Calculated properties

crystal; space group; method; ρ [g/cm³]; cohesive energy [eV atom⁻¹]; density of states at the Fermi level [per eV per atom]
MgTaFe4; F-43m; r2SCAN; 8.91; 4.70; 0.389